Calculated properties

compound & symmetry & functional & E$_{form}$ [eV atom⁻¹] \\
\hline
ordered Hf$_{0.5}$Zr$_{1.5}$Ge$_{0.5}$Si$_{0.5}$ & C2 & r²SCAN & -0.80 \\
La1 Lu1 O3 & P6$_{3}$/mmc & r²SCAN & -3.75 \\
Ba2 O4 Pb1 Sr1 & P4/mmm & r²SCAN & -2.38 \\
Ag2 La1 Si2 & P4/mmm & WC & -0.46 \\
Ca4 Se1 Sr2 Te5 & C2/m & r²SCAN & -2.01 \\
ordered Ta$_{1.5}$Nb$_{1.5}$Ir & R32 & r²SCAN & -0.51 \\
In1 Mg7 & Fm$\bar{3}$m & SOGGA & -0.03 \\
K2 Li2 S4 Ti1 & C222 & r²SCAN & -1.60 \\